DFT results

RuO2/o-Hf0.5Zr0.5O2/RuO2 stack in short circuit ((001)-oriented Pca2_1 film, O-terminated (100) electrodes), 8 cation planes thick, ordered alloy, rutile RuO2 strained to fit the film, abrupt single-domain model, polarization counted from cubic fluorite, with 1/2 O removed for each outermost cation at its top interface, polarized away from the top interface / TASK on r2SCAN+rVV10 geometries (remark: not checked against measurements; sensitive to spin) / out-of-plane electric field in the film (negative if it opposes the polarization) -2.0 MV/cm
amorphous Na2Si2O5, one triplet O2 molecule, at one cell's lowest site, centred 2.8 Å from the nearest atom of the undisturbed glass, closest contact O to Na 2.62 Å / r2SCAN on r2SCAN+rVV10 geometries (remark: not checked against measurements; a learned potential made the glass; the search can miss sites where the gas takes an electron or reacts) / solution energy (from the free gas, negative if bound) 0.00 eV
H/Ge(100)-(2×1) with H-Ge-Ge-H dimers, etch step (*Ge)2(*GeH)Ge• + FNO(g) → (*Ge)2(*GeH)GeF + NO(g) (the dangling bond taking F from FNO), 1.28 nm² cell / HSE06-D3(BJ)//r2SCAN+rVV10 (remark: this method missed its lab check on barriers; no saddle was found; semilocal DFT tends to lower or remove radicals' barriers; the barrier from the intact adsorbed state is unknown) / overall barrier (largest rise from any state to a later one, desorption included) 0.17 eV
CH3CH2I on the hfac-covered Ru(0001) surface (1.3 hfac nm⁻²), 1.59 nm² cell, hfac: hexafluoroacetylacetonate / rev-vdW-DF2 (remark: this method missed its lab check on clean surfaces; the clean surface's cell may differ in width) / change in adsorption energy from the clean surface (positive if weaker) -0.30 eV
wurtzite AlN (space group P63mc), O on N's site next to Ti on Al's site, charge 0, spin 1, about Cs symmetry, nucleus: Al with 4 N at 1.84 to 1.91 Å, 3.15 Å from the atom with the most spin, mean of 2 alike / PBEsol on HSE06 geometries (remark: the sign means little, as η is near 1) / quadrupole coupling eQVzz/h of ²⁷Al -3.00 MHz
NH-decorated O vacancy near the interface of amorphous Al2O3 on a β-Ga2O3(-201) substrate, 1.1 Å into the amorphous Al2O3 from interface 1 / r2SCAN (remark: one site in one model; a lower structure may be missing; not checked against measurements) / binding energy (positive if bound) relative to a free NH radical (Fermi level at mid-gap of β-Ga2O3) 4.97 eV
layered hexagonal AlN co-doped with 12.5 cat% Be and 12.5 cat% Hf, held flat, stress-free, one quasi-random Al36Be6Hf6N48 cell / r2SCAN (remark: not checked against measurements) / energy relative to the wurtzite phase 175.2 meV per formula unit
a-In–Ga–Zn–O with cation ratio In:Ga:Zn = 4:1:1, O atom (bonded to 2 In and 2 Zn; 2.76 Å from the defect) at interstitial H (charge -1; as H on metal; nearest metals In at 1.8 Å, In at 2.1 Å, Zn at 3.0 Å, In at 3.1 Å and In at 3.4 Å) / r2SCAN (remark: such values missed their lab check; a learned potential made the glass; usually not the lowest form at this charge) / quadrupole coupling C_Q of ¹⁷O 0.94 MHz / field-gradient asymmetry η 0.38
amorphous In-Zn mixed oxide with a molar In-to-Zn ratio of 1:3, O atom (bonded to 2 In and 2 Zn at 2.01 to 2.21 Å), defect-free, quenched sample 5 / r2SCAN with semicore states (remark: such values missed their lab check; a learned potential made the glass) / quadrupole coupling C_Q of ¹⁷O 1.80 MHz
(0001)-oriented hexagonal La2O3 with a hydroxylated surface carrying 10.0 OH sites per nm², C atom (in C2H5Al; bonded to 3 H and C) of the adsorbed product of the step O-H* + O-AlEt2* → (O)2AlEt* + C2H6 (earlier: AlEt3 monomer binds at O-H and loses Et as C2H6), coverage 0.83 per nm² / PBEsol ΔSCF on r2SCAN+rVV10 geometries (remark: not checked against measurements; one of several forms of this termination; the surface is metastable, as it has a lower form; the product may have lower forms; a little less sure, as it converged slowly) / core-level C 1s binding-energy shift (relative to C bonded to 3 H and C in gaseous AlEt3) -1.77 eV
Si-doped BP (F-43m, 6.7×10²⁰ cm⁻³, 1.56% of B sites substituted), periodic array of neutral dopants, at the undoped r2SCAN lattice, no spin-orbit coupling / TASK on r2SCAN geometries (remark: not checked against measurements) / Fermi level above the conduction band edge 0.197 eV
2L GaTe with GaSe-type layers in antiparallel orientation and AbbA CbbC registry, sites lettered from the bottom, anions in capitals / rev-vdW-DF2 (remark: not checked against measurements) / valence band maximum relative to the vacuum above -5.071 eV / conduction band minimum relative to the vacuum above -4.188 eV